Computed values

| crystal | case | theory | remark | log10 of the zero-point-corrected reverse rate per second (at 125 °C) | log10 of the zero-point-corrected reverse rate per second (at 400 °C) |
|---|---|---|---|---|---|
| interface-adjacent O vacancy for o-Hf0.5Zr0.5O2(100) on a-SiO2 | 3.0 Å into the orthorhombic Hf0.5Zr0.5O2 from interface 1, total charge +2, reaction: H in the O vacancy + H on a nearby anion → the vacancy + H2 | r2SCAN + transition-state theory with a kT/h prefactor | one path at one site in one model; not checked against measurements | 9.4 | 11.0 |
| vacant O site near the boundary between non-crystalline HfO2 and non-crystalline SiO2 (model 2) | 2.6 Å into the amorphous HfO2 from interface 1, total charge 0, reaction: the O vacancy + H2 → 2 H on its cations | HISS + transition-state theory with a kT/h prefactor | one path at one site in one model; the products have a lower arrangement; not checked against measurements | -19.9 | -6.2 |
| trivalent silicon defect bonded to three carbon atoms near the interface of SiO2 on the polar faces of 4H-SiC | 0.8 Å into the 4H-SiC from interface 1, the Si face, (0001), of 4H-SiC against SiO2, total charge 0, reaction: Si-H + H′2 → Si-H′ + HH′ | HSE06 + transition-state theory with a kT/h prefactor | one path at one site in one model; an end point may not be fully relaxed; the products have a lower arrangement; this method missed its lab check | -20.7 | -6.8 |
| Si dangling bond (three O back bonds) near the SiO2/Si(001) interface (model 3) | 3.6 Å into the amorphous SiO2 from interface 2, total charge 0, reaction: Si• + H2S → Si-SH + H | LC-ωPBE + transition-state theory with a kT/h prefactor | one path at one site in one model; not checked against measurements | 9.3 | 11.0 |
| V_O near the a-SiO2/1L-MoS2 interface | 4.5 Å into the amorphous SiO2 from interface 1, total charge 0, reaction: Si-Si + a free H atom → Si• + H-Si, or a bridge of H | LC-ωPBE + transition-state theory with a kT/h prefactor | one path at one site in one model; may include a change elsewhere in the stack; not checked against measurements | 5.1 | 8.5 |
| near-interfacial V_O in Si0.75Ge0.25(001)/SiO2/HfO2 (Si0.75Ge0.25 pseudomorphic to Si) | 0.7 Å into the amorphous SiO2 from interface 1, the upper (001) face of Si0.75Ge0.25 against SiO2, total charge 0, reaction: Si-Si + HF → Si-F + H-Si | RPBE + transition-state theory with a kT/h prefactor | one path at one site in one model; the products have a lower arrangement; not checked against measurements | -17.1 | -4.6 |
| dangling bond of N3≡Ga• type near the GaN(0001)/HfO2 interface | 0.7 Å into the GaN from interface 1, the Ga face, (0001), of GaN against HfO2, total charge 0, reaction: Ga• + NH3 → Ga-NH2 + H | RPBE + transition-state theory with a kT/h prefactor | one path at one site in one model; the released atom ends up bonded, not free; the products have a lower arrangement; the end differs between HSE06 and r2SCAN; not checked against measurements | 8.2 | 10.4 |
| threefold-coordinated Si atom (two Si neighbors, one O neighbor, one dangling bond) near the substrate interface in Si(001)/SiO2/HfO2 model 2 | 0.5 Å into the Si from interface 1, the upper (001) face of Si against SiO2, total charge 0, reaction: Si• + HF → Si-F + H | LC-ωPBE + transition-state theory with a kT/h prefactor | one path at one site in one model; the released atom ends up bonded, not free; an end point may not be fully relaxed; not checked against measurements | -29.8 | -12.1 |